Computed values

DFT-HSE06 predicts that RbLiMgS2 (space group #119) has a theoretical lowest direct bandgap of 4.41 eV and a bandgap calculated with spin–orbit coupling (SOC) of 4.22 eV.